DFT results

Au2SnGeBr6 (No. 148)
functional: PBEsol
volume: 29.6 Å³ per atom

Ga2GeTe (No. 122), (001) in-plane biaxial strain of +3%
functional: r2SCAN
energy relative to the unstrained cell: 12.55 meV/atom
mean in-plane stress, positive in tension: 2.421 GPa

MgCd2SSe2 (P3m1)
functional: mTASK
calculated band gap: 1.50 eV

MgZrIrIn (No. 216), -3% uniaxial deformation along [110]
functional: LDA
energy relative to the unstrained cell: 6.280 meV/atom
uniaxial stress, positive in tension: -3.813 GPa

LuZr3N4 (No. 221)
functional: HSE06
remark: doubtful: it includes the strain energy of another functional's geometry
formation energy: -1.86 eV per atom

MgC2 (No. 136), (001) in-plane biaxial strain of +1%
functional: LDA
remark: without LO-TO splitting
highest zone-center phonon: 1962 cm⁻¹

Ag3AuSe2 (No. 155)
functional: PBEsol
lowest optical phonon at the zone centre (negative if imaginary): 19.29 cm⁻¹

Zn2GaAl (No. 12), at p = 4 GPa
functional: HSE06
volume: 15.4 Å³ per atom

Ca2ScBiO6 (No. 148)
functional: MACE-MPA-0+D3(BJ) (machine-learned potential)
shear modulus (Hill average): 64.62 GPa
Young's modulus (Hill average): 167.1 GPa
elastic constant C11: 251.5 GPa
elastic constant C12: 119.7 GPa
elastic constant C13: 86.91 GPa
elastic constant C33: 162.9 GPa

Y2HfIn3 (No. 123)
functional: r2SCAN+SOC
density of states within about 0.2 eV of the Fermi level: 0.811 states/eV per atom

HfZrS2Se2 (No. 8), +2% uniaxial deformation along [010]
functional: PET-MAD-S 1.6+D3(BJ) (machine-learned potential)
volume: 24.2 Å³ per atom

TaV5 (No. 164)
functional: PBEsol
lowest optical phonon at the zone centre (negative if imaginary): 126.9 cm⁻¹

ZrSiC2 (No. 186)
functional: PET-OMat-S (machine-learned potential)
bulk modulus: 162 GPa

GeSn4C (No. 8), at p = 4.5 GPa
functional: PBEsol
volume: 23.8 Å³ per atom

Ti2In (No. 194)
functional: vdW-DF3-opt2
formation energy: -0.13 eV per atom

HfTi3N2 (Amm2)
functional: AM05
density of states within about 0.2 eV of the Fermi level: 0.477 states/eV per atom